Computed values

Formula, Theory, Total energy change from the initial state [eV]
"Si: silicon with 1 As and 2 C added, and 2 Si removed, structure 578a2c", r²SCAN, -0.37